Simulation summary

(111) surface of platinum with 25% of its fcc hollows occupied by oxygen in a 2×2 superstructure, surface Pt atom (bonded to O and 9 Pt; 1.1 Å below the surface's top heavy atom; one of 12 alike)
functional: r2SCAN+rVV10
length of the Pt–O bond: 2.01 Å
smallest bond length d(Pt–Pt): 2.67 Å
longest Pt–Pt bond length: 2.88 Å